Simulation summary

| compound | system | functional | remark | result |
|---|---|---|---|---|
| MgZnO2 (Pmc21) with Si on 6.25% of the Mg sites (1.3×10²¹ cm⁻³) | ordered alloy, periodic array of neutral dopants, at the undoped r2SCAN lattice, no spin-orbit coupling | HSE06 on r2SCAN geometries | not checked against measurements | electron Fermi energy (E_F − E_c) from the unperturbed host band structure at the same carrier concentration 1.589 eV; rigid-band density of states at the Fermi level of the undoped host at the same electron concentration 3.3e+21 per eV per cm³ |
| Zn₂SnO₄ (P₄₁₂₂) with 3.12% of the Zn atoms replaced by Si (7.7×10²⁰ cm⁻³) | periodic array of neutral dopants, site beside 4 O, at the undoped r2SCAN lattice, site symmetry 2, no spin-orbit coupling | LAK on r2SCAN geometries | not checked against measurements; another form is close in energy, and other methods may prefer it | Fermi level position above the CBM 1.352 eV |
| yttrium-doped c-SrTiO₃ (Pm-3m) (Y on 6.25% of Sr sites, 1.0×10²¹ Y atoms per cm³) | periodic array of neutral dopants, at the undoped r2SCAN lattice, no spin-orbit coupling | HSE06 on r2SCAN geometries | not checked against measurements; forms that distort the whole host were lower | electron Fermi energy (E_F − E_c) with the donors replaced by host atoms and their electrons compensated by jellium 0.178 eV |
| S-doped BAs (F-43m, 6.25% of As sites substituted, 2.3×10²¹ cm⁻³) | periodic array of neutral dopants, at the undoped r2SCAN lattice, no spin-orbit coupling | LAK on r2SCAN geometries | not checked against measurements | electron Fermi energy (E_F − E_c) with the donors replaced by host atoms and their electrons compensated by jellium 0.437 eV |
| fluorine-doped c-SrTiO₃ (Pm-3m) (F on 2.08% of O sites, 1.0×10²¹ F atoms per cm³) | periodic array of neutral dopants, at the undoped r2SCAN lattice, no spin-orbit coupling | HSE06 on r2SCAN geometries | not checked against measurements; forms that distort the whole host were lower | electron Fermi energy (E_F − E_c) from the unperturbed host band structure at the same carrier concentration 0.167 eV; rigid-band density of states at the Fermi level of the undoped host at the same electron concentration 1.1e+22 per eV per cm³ |
| wurtzite-structure CdS (P6₃mc) with an I concentration of 1.2×10²¹ cm⁻³, i.e. 6.25% of the S replaced | periodic array of neutral dopants, at the undoped r2SCAN+rVV10 lattice, no spin-orbit coupling | TASK on r2SCAN geometries | not checked against measurements | Fermi level position above the CBM 1.176 eV |
| ZnTe (F-43m) with Al on 6.25% of the Zn sites (1.1×10²¹ cm⁻³) | periodic array of neutral dopants, at the undoped r2SCAN+rVV10 lattice, no spin-orbit coupling | TASK on r2SCAN geometries | not checked against measurements | electron Fermi energy (E_F − E_c) from the unperturbed host band structure at the same carrier concentration 0.592 eV; rigid-band density of states at the Fermi level of the undoped host at the same electron concentration 6.2e+21 per eV per cm³ |
| hexagonal ZnO (P63mc) with Bi substituting for 6.25% of the Zn atoms (2.6×10²¹ cm⁻³) | periodic array of neutral dopants, at the undoped r2SCAN lattice, no spin-orbit coupling | HSE06 on r2SCAN geometries | not checked against measurements; the Fermi level is uncertain | Fermi level position above the CBM 1.044 eV |
| MgZnO2 (Pmc21) with Ce on 3.12% of the Zn sites (6.6×10²⁰ cm⁻³) | ordered alloy, periodic array of neutral dopants, at the undoped r2SCAN lattice, no spin-orbit coupling | LAK on r2SCAN geometries | not checked against measurements | Fermi level position above the CBM 0.714 eV |
| arsenic-doped Si₃Ge (P-4m2) containing 3.8×10²⁰ cm⁻³ of substitutional As_Si (1.04% of that sublattice) | ordered alloy, periodic array of neutral dopants, site beside 2 Si and 2 Ge, at the undoped r2SCAN lattice, site symmetry mm2, no spin-orbit coupling | TASK on r2SCAN geometries | not checked against measurements; another form is close in energy, and other methods may prefer it | electron Fermi energy (E_F − E_c) from the unperturbed host band structure at the same carrier concentration 0.347 eV; rigid-band density of states at the Fermi level of the undoped host at the same electron concentration 2.8e+21 per eV per cm³ |
| Zn₂SnO₄ (P₄₁₂₂) with 6.25% of the Sn atoms replaced by Sb (7.7×10²⁰ cm⁻³) | periodic array of neutral dopants, at the undoped r2SCAN lattice, no spin-orbit coupling | DFT-r2SCAN | not checked against measurements | Fermi level position above the CBM 0.957 eV |
| P6₃mc phase of InN with 1.39% of its nitrogen atoms replaced by oxygen (4.5×10²⁰ cm⁻³) | periodic array of neutral dopants, at the undoped r2SCAN lattice, no spin-orbit coupling | DFT-r2SCAN | not checked against measurements | electron Fermi energy (E_F − E_c) from the unperturbed host band structure at the same carrier concentration 1.253 eV; rigid-band density of states at the Fermi level of the undoped host at the same electron concentration 1.1e+21 per eV per cm³ |
| α-Ga2O3 (R-3c) with F on 4.17% of the O sites (2.6×10²¹ cm⁻³) | periodic array of neutral dopants, at the undoped r2SCAN lattice, no spin-orbit coupling | LAK on r2SCAN geometries | not checked against measurements | Fermi level position above the CBM 1.774 eV |
| SnO2 (P42/mnm) with I on 3.12% of the O sites (1.7×10²¹ cm⁻³) | periodic array of neutral dopants, at the undoped r2SCAN lattice, site symmetry m, no spin-orbit coupling | TASK on r2SCAN geometries | not checked against measurements; the host is distorted throughout the cell; another form is close in energy, and other methods may prefer it | electron Fermi energy (E_F − E_c) with the donors replaced by host atoms and their electrons compensated by jellium 1.505 eV |
| α-Ga2O3 (R-3c) with Zr on 3.12% of the Ga sites (1.3×10²¹ cm⁻³) | periodic array of neutral dopants, at the undoped r2SCAN lattice, no spin-orbit coupling | TASK on r2SCAN geometries | not checked against measurements | Fermi level position above the CBM 1.150 eV |
| hexagonal InN (P63mc) with Se substituting for 6.25% of the N atoms (2.0×10²¹ cm⁻³) | periodic array of neutral dopants, at the undoped r2SCAN lattice, no spin-orbit coupling | TASK on r2SCAN geometries | not checked against measurements | Fermi level position above the CBM 2.013 eV |